orthorhombic GaSCl (space group Pmn2₁)
functional: r²SCAN+rVV10
quadrupole coupling size (S): 15.4 MHz
highest NQR line (S): 7.72 MHz
field gradient Vzz (Cl): 20.1 ×10²¹ V/m²
field gradient's asymmetry (Cl): 0.02
quadrupole coupling size (Cl): 39.7 MHz
highest NQR line (Cl): 19.8 MHz